Computed values

[PBEsol] ordered Ge0.5Si2.5N4 [Pm, No. 6], (010) biaxial strain, ε = +3%: computed band gap Eg = 3.43 eV
[PBEsol] ThB6 [Pm-3m, No. 221], +1.6% biaxial strain in (001), no Poisson relaxation (remark: without LO-TO splitting): highest Γ-point phonon frequency = 1303 cm⁻¹